When K<sub>3</sub>Co<sub>2</sub>BiO<sub>6</sub> (space group C2/m, no. 12) is calculated with HSE06 (remark: not the ground state), the mean distance from Co to its 6 nearest neighbours is 2.177 Å.
We ran PBEsol on SnGeC (space group F222) (remark: doubtful: the cell and its end members may not have kept one structure) and found that its energy of mixing from Ge2C and Sn2C in the I-4m2 structure is 75.58 meV/atom.
We ran rVV10 on Cu<sub>2</sub>TeBr<sub>6</sub> (space group R-3, no. 148) (under uniaxial strain of +1.2% in the [1-100] direction) and found that its energy relative to the unstrained cell is 0.362 meV/atom and its uniaxial stress, positive in tension is 0.332 GPa.
When TiCoSi (space group P-62m, no. 189) (+2.4% axial strain along [11-20] at fixed cross-section) is calculated with PET-MAD-S 1.6 (machine-learned potential) (remark: without LO-TO splitting), the highest zone-center phonon is 427 cm⁻¹.
We ran SevenNet-l3i5 (machine-learned potential) on Ba<sub>2</sub>PtO<sub>4</sub> (space group Cmmm, no. 65) and found that its bulk modulus is 70 GPa.
When LaNiGe (space group I4<sub>1</sub>md, no. 109) is calculated with SCAN+rVV10 (remark: doubtful: it includes the strain energy of another functional's geometry), the formation energy is -0.79 eV per atom.
When Rh<sub>2</sub>Cl<sub>2</sub>I<sub>3</sub>Br (space group P1, no. 1) is calculated with LDA (remark: doubtful: it includes the strain energy of another functional's geometry), the energy of mixing from RhClI2 and RhClBr2 in the C2/m structure is 2.020 meV/atom.
When VCdI<sub>4</sub> (space group C2/m, no. 12) is calculated with optB88-vdW, the magnetic moment is 0.50 μB per atom.
We ran HSE06 on Hf<sub>2</sub>Sn (space group I4/mcm, no. 140) and found that its volume is 22.2 Å³ per atom.
We ran r2SCAN on MgCd<sub>2</sub>InPd<sub>6</sub>Si<sub>2</sub> (space group R3m, no. 160) and found that its volume is 16.4 Å³ per atom.
When GeSi<sub>9</sub>C<sub>2</sub> (space group Pmm2, no. 25) (under uniaxial strain of +1.6% in the [100] direction) is calculated with r2SCAN (remark: without LO-TO splitting), the highest zone-center phonon is 624 cm⁻¹.
When FrRb<sub>3</sub>Te<sub>2</sub> (space group P-4m2, no. 115) is calculated with r2SCAN, the mean electronic relative permittivity is 3.300 and the long-wavelength refractive index (mean over directions) is 1.817.
When AgCd2AlTe4 (space group I-42m) (at 6 GPa) is calculated with r2SCAN, the mean electronic relative permittivity is 7.525 and the long-wavelength refractive index (mean over directions) is 2.743.
When Sr<sub>2</sub>CuZn (space group R3m, no. 160) is calculated with LDA, the volume is 29.9 Å³ per atom.
When Ta<sub>4</sub>V<sub>2</sub>C<sub>3</sub> (space group P3m1, no. 156) is calculated with PBEsol, the density of states within about 0.2 eV of the Fermi level is 0.337 states/eV per atom, the shear modulus (Hill average) is 137.4 GPa, the Young's modulus (Hill average) is 349.5 GPa, the elastic constant C11 is 482.4 GPa, the elastic constant C12 is 154.7 GPa and the elastic constant C13 is 133.9 GPa.
We ran r2SCAN on CdInPS (space group R3m, no. 160) (under uniaxial strain of -2.4% in the [0001] direction) and found that its volume is 25.3 Å³ per atom.